First-principles data

We ran r2SCAN+rVV10 on C10S2Cl6 (Pc) and found that its VB1–VB2 splitting is 0.00 eV.